neodymium gallium oxide (Nd3GaO6) (No. 36) by r2SCAN meta-GGA => shortest Ga–O bond length 1.84 angstrom, shortest Nd–O bond length 2.30 angstrom
BaMg3(CO3)4 (No. 155) by r2SCAN meta-GGA => shortest C–O bond length 1.27 angstrom, shortest Mg–O bond length 2.02 angstrom, shortest Ba–O bond length 2.60 angstrom
sodium magnesium iron hydride (Na2Mg2FeH8) (No. 55) by r2SCAN meta-GGA => shortest Fe–H bond length 1.57 angstrom, shortest Mg–H bond length 1.91 angstrom, shortest Na–H bond length 2.31 angstrom
bismuth iron platinum oxide (BiFePtO6) (No. 163) by r2SCAN+U => shortest Fe–O bond length 1.99 angstrom, shortest Pt–O bond length 1.99 angstrom, shortest Bi–O bond length 2.18 angstrom
copper indium aluminum selenide (Cu2InAlSe4) (No. 121) by r2SCAN meta-GGA => shortest Al–Se bond length 2.41 angstrom, shortest Cu–Se bond length 2.42 angstrom, shortest In–Se bond length 2.62 angstrom
silver copper fluoride (Ag2CuF6) (No. 14) by r2SCAN meta-GGA => shortest Cu–F bond length 1.88 angstrom, shortest Ag–F bond length 2.12 angstrom
silver copper sulfide (Ag3CuS2) (No. 88) by r2SCAN meta-GGA => shortest Cu–S bond length 2.16 angstrom, shortest Ag–S bond length 2.44 angstrom
lanthanum bismuth oxide (La2Bi2O7) (No. 227) by r2SCAN meta-GGA => shortest Bi–O bond length 2.22 angstrom, shortest La–O bond length 2.42 angstrom
skutterudite LaFe4As12 by r2SCAN meta-GGA => shortest Fe–As bond length 2.36 angstrom, shortest La–As bond length 3.14 angstrom
lanthanum gallium chromium sulfide (La3GaCrS7) (No. 173) by r2SCAN meta-GGA => shortest Ga–S bond length 2.23 angstrom, shortest Cr–S bond length 2.54 angstrom, shortest La–S bond length 2.88 angstrom
BaVO2(AsO4) (No. 14) by r2SCAN meta-GGA => shortest V–O bond length 1.62 angstrom, shortest As–O bond length 1.66 angstrom, shortest Ba–O bond length 2.63 angstrom
Sb2OSe2 (No. 12) by r2SCAN+rVV10 => shortest Sb–O bond length 2.02 angstrom, shortest Sb–Se bond length 2.58 angstrom
lanthanum aluminum vanadium sulfide (La3AlVS7) (No. 173) by r2SCAN meta-GGA => shortest Al–S bond length 2.22 angstrom, shortest V–S bond length 2.53 angstrom, shortest La–S bond length 2.89 angstrom
Li2SeO4·H2O (P21) by r2SCAN meta-GGA => shortest H–O bond length 0.97 angstrom, shortest Se–O bond length 1.64 angstrom, shortest Li–O bond length 1.92 angstrom
cobalt gallium selenide (CoGa2Se4) (No. 82) by r2SCAN meta-GGA => shortest Co–Se bond length 2.42 angstrom, shortest Ga–Se bond length 2.42 angstrom
zinc manganese oxide (Zn4MnO5) (No. 156) by r2SCAN+U => shortest Zn–O bond length 1.97 angstrom, shortest Mn–O bond length 2.02 angstrom
olivine-type NaTmGeO4 by r2SCAN meta-GGA => shortest Ge–O bond length 1.73 angstrom, shortest Tm–O bond length 2.17 angstrom, shortest Na–O bond length 2.34 angstrom
Ca3Zr2O7 (Cmcm) by r2SCAN meta-GGA => shortest Zr–O bond length 2.07 angstrom, shortest Ca–O bond length 2.21 angstrom
hexagonal BaCl2 by r2SCAN+rVV10 => shortest Ba–Cl bond length 3.04 angstrom
YbGa intermetallic (No. 221) by r2SCAN meta-GGA => shortest Yb–Ga bond length 3.08 angstrom
ScOBr (Pmmn) by r2SCAN+rVV10 => shortest Sc–O bond length 2.07 angstrom, shortest Sc–Br bond length 2.65 angstrom
ordered InTe0.5S2.5 (No. 1) by r2SCAN+rVV10 => shortest Te–S bond length 2.35 angstrom, shortest In–S bond length 2.41 angstrom
zinc iron iridium oxide (ZnFeIrO6) (No. 163) by r2SCAN+U => shortest Ir–O bond length 1.92 angstrom, shortest Fe–O bond length 1.94 angstrom, shortest Zn–O bond length 2.11 angstrom
barium vanadium oxide (Ba2V2O7) (No. 2) by r2SCAN meta-GGA => shortest V–O bond length 1.65 angstrom, shortest Ba–O bond length 2.55 angstrom
Sr7Sn(BO3)6 (R-3) by r2SCAN meta-GGA => shortest B–O bond length 1.36 angstrom, shortest Sn–O bond length 2.06 angstrom, shortest Sr–O bond length 2.49 angstrom
B2 YbIn by r2SCAN meta-GGA => shortest Yb–In bond length 3.27 angstrom
thallium fluoride (TlF) (No. 57) by r2SCAN+rVV10 => shortest Tl–F bond length 2.43 angstrom
calcium scandium selenide (CaSc2Se4) (No. 10) by r2SCAN+rVV10 => shortest Sc–Se bond length 2.66 angstrom, shortest Ca–Se bond length 2.88 angstrom
MgZnS2 (Pna21) by r2SCAN meta-GGA => shortest Zn–S bond length 2.34 angstrom, shortest Mg–S bond length 2.44 angstrom
Mg2ZrO4 (C2/m) by r2SCAN meta-GGA => shortest Mg–O bond length 1.96 angstrom, shortest Zr–O bond length 2.08 angstrom
4H-SnSe2 (P63mc) by r2SCAN+rVV10 => shortest Sn–Se bond length 2.71 angstrom
ordered Mg0.5Hg0.5S (No. 160) by r2SCAN meta-GGA => shortest Mg–S bond length 2.45 angstrom, shortest Hg–S bond length 2.55 angstrom